Computed values

wurtzite GaN (P63mc), Os on Ga's site, charge 0, spin 1/2, about Cs symmetry, nucleus: Ga with 4 N at 1.94 to 1.97 Å, 3.32 Å from the atom with the most spin, mean of 2 alike; DD-PBE0 on HSE06 geometries; e²qQ/h for ⁶⁹Ga 5.76 MHz; ∫(ρ↑ − ρ↓) dV over the atom's Voronoi cell 0.005 electrons